DFT (PBEsol) gives FeSbSe [P2_1/c] (under biaxial strain of -2.4% in the (001) plane) a strain energy per atom of 21.31 meV per atom and a ⟨σ∥⟩ (tension positive) of -8.418 GPa.

DFT-LDA predicts that Ga6P2AsSb3 [P3m1] (under biaxial strain of +1% in the (0001) plane) has a strain energy per atom of 2.070 meV per atom and a ⟨σ∥⟩ (tension positive) of 1.433 GPa.

SOGGA11 gives SnSb2O6 [C2/c] (-2.4% biaxial strain in (001), no Poisson relaxation) a strain energy per atom of 12.76 meV per atom and a ⟨σ∥⟩ (tension positive) of -6.035 GPa.

rev-vdW-DF2 predicts that γ-InSe (uniaxial strain ε = -2% along [1-100]) has a strain energy per atom of 1.973 meV per atom and a stress along the uniaxial loading direction (positive for tension) of -1.048 GPa.

PET-MAD-S 1.6 (machine-learned potential) predicts that Hf4AlC2Se [P-6m2] (under biaxial strain of +1.5% in the (0001) plane) has a strain energy per atom of 6.484 meV per atom and a ⟨σ∥⟩ (tension positive) of 4.273 GPa.

r2SCAN+D3(BJ) predicts that Hf2ZrSn2Se10 [P-3m1] (under biaxial strain of -1% in the (0001) plane) has a strain energy per atom of 2.431 meV per atom and a ⟨σ∥⟩ (tension positive) of -1.479 GPa.

SevenNet-0+D3(BJ) (machine-learned potential) gives C18H8N4O2 [C2/m] (uniaxial strain ε = -1% along [100]) a strain energy per atom of 0.000 meV per atom and a stress along the uniaxial loading direction (positive for tension) of -0.007 GPa.

PET-OMat-S (machine-learned potential) predicts that CdZnTe2 [R3m] (-3% biaxial strain in (0001), no Poisson relaxation) has a strain energy per atom of 17.37 meV per atom and a ⟨σ∥⟩ (tension positive) of -3.019 GPa.

MS-PBEl gives wurtzite InSb [P6_3mc] (+2.4% strain along [0001], no Poisson relaxation) a strain energy per atom of 6.075 meV per atom and a stress along the uniaxial loading direction (positive for tension) of 1.973 GPa.

GFN1-xTB (tight binding) predicts that In5GaP6 [P3m1] (under biaxial strain of +1% in the (0001) plane) has a strain energy per atom of 2.024 meV per atom and a ⟨σ∥⟩ (tension positive) of 1.243 GPa.

r2SCAN+D3(BJ) gives C4H10Cl2N10Zn [C2/c] (+2.4% biaxial strain in the (001) plane) a strain energy per atom of 0.890 meV per atom and a ⟨σ∥⟩ (tension positive) of 0.520 GPa.

vdW-DF2 predicts that NaLi3Au4Br8 [R-3m] (under biaxial strain of -1.2% in the (0001) plane) has a strain energy per atom of 0.784 meV per atom and a ⟨σ∥⟩ (tension positive) of -0.366 GPa.

EAM (force field) gives Fe5Co2Pd [I-4m2] (under biaxial strain of +1% in the (001) plane) a strain energy per atom of 1.258 meV per atom and a ⟨σ∥⟩ (tension positive) of 1.696 GPa.

r2SCAN meta-GGA predicts that Cu2GaAlSe4 [Aem2] (under biaxial strain of +2.4% in the (001) plane) has a strain energy per atom of 5.963 meV per atom and a ⟨σ∥⟩ (tension positive) of 1.805 GPa.

MEAM (force field) gives Ti5Ni3 [P4/mmm] (under biaxial strain of +1.2% in the (001) plane) a strain energy per atom of 1.733 meV per atom and a ⟨σ∥⟩ (tension positive) of 1.619 GPa.

r2SCAN meta-GGA predicts that Al3B2Sb5 [I-4m2] (under biaxial strain of -1.5% in the (001) plane) has a strain energy per atom of 4.215 meV per atom and a ⟨σ∥⟩ (tension positive) of -1.864 GPa.

MACE-MPA-0 (machine-learned potential) predicts that MoIrCo5Al [Amm2] (under biaxial strain of -1.5% in the (100) plane) has a strain energy per atom of 7.215 meV per atom and a ⟨σ∥⟩ (tension positive) of -6.641 GPa.

SevenNet-0 (machine-learned potential) predicts that BaRh3Sn2 [P6/mmm] (under biaxial strain of -1% in the (11-20) plane) has a strain energy per atom of 2.136 meV per atom and a ⟨σ∥⟩ (tension positive) of -1.591 GPa.

Stillinger-Weber (force field) gives Cd5ZnS2Te4 [Cm] (under biaxial strain of -1.5% in the (001) plane) a strain energy per atom of 4.078 meV per atom and a ⟨σ∥⟩ (tension positive) of -1.479 GPa.

PET-OMAD-S (machine-learned potential) gives wurtzite AlN [P63mc] (+3% shear strain between [1-100] and [11-20]) a strain energy per atom of 3.521 meV per atom and a stress in shear of 3.550 GPa.

MACE-MPA-0 (machine-learned potential) gives MgHf2Ni4Al [P-3m1] (under biaxial strain of +1% in the (10-10) plane) a strain energy per atom of 2.427 meV per atom and a ⟨σ∥⟩ (tension positive) of 2.577 GPa.

PET-OMat-S (machine-learned potential) predicts that Ti6MoFe [I4/mmm] (uniaxial strain ε = +0.75% along [001]) has a strain energy per atom of 0.369 meV per atom and a stress along the uniaxial loading direction (positive for tension) of 1.000 GPa.

rev-vdW-DF2 gives WHfS2Te2 [P-3m1] (-1.5% biaxial strain in (0001), no Poisson relaxation) (remark: doubtful) a strain energy per atom of 6.102 meV per atom.

MACE-MPA-0 (machine-learned potential) gives PdNi3B2 [Fmm2] (uniaxial strain ε = +1% along [100]) a strain energy per atom of 0.721 meV per atom and a stress along the uniaxial loading direction (positive for tension) of 2.412 GPa.